compound; symmetry; case; functional; remark; γ_surf [J m-2]
NiO; Fm-3m; (001) surface, 4.2 Å film; rigid-ion Morse (force field); not the ground state; 1.1